Q: What does rev-vdW-DF2 give for an ordered monolayer of the phosphonic acid C4H11O3P (R-PO(OH)2 → RPO3H* + H*, R = butyl, H* on a surface anion) on alpha-phase Al2O3 with a clean exposed (0001) plane (remark: this kind of calculation missed its lab check; at one density or more, protons moved, so the layer isn't quite the equation's product; at one density or more, includes a rearrangement of the surface)?
A: The surface coverage that minimizes the energy per molecule (out of 2.56, 3.41 and 5.11) is 2.56 molecules/nm².

Task: estimate the rev-vdW-DF2 result for an ordered monolayer of the carboxylic acid C13H23F3O2 (R-COOH → RCOO* + H*, R = 12,12,12-trifluorododecyl, H* on a surface anion) on unmodified HfO2(-111) in the monoclinic phase (remark: this kind of calculation missed its lab check).
Answer: packing density with the lower energy per molecule (2.29 vs. 4.58) 2.29 molecules/nm²

Q: What does BEEF-vdW on rev-vdW-DF2 geometries give for an ordered monolayer of the thiol C11H24OS (R-SH → RS* + H*, R = 11-hydroxyundecyl, H* on a surface anion) on bare Cu2O(111) (remark: this kind of calculation missed its lab check; a non-stoichiometric surface may be more stable; at one density or more, the molecules pull a cation off the surface, and may etch it; at one density or more, includes a rearrangement of the surface)?
A: The packing density with the lower energy per molecule (3.23 vs. 4.84) is 3.23 molecules/nm².

Task: estimate the optB88-vdW on rev-vdW-DF2 geometries result for an ordered monolayer of the carboxylic acid C13H26O2 (R-COOH → RCOO* + ½ H2, R = dodecyl) on Cu(100) (clean surface) (remark: this kind of calculation missed its lab check).
Answer: surface coverage that minimizes the energy per molecule (out of 3.94, 4.51 and 5.26) 5.26 molecules/nm²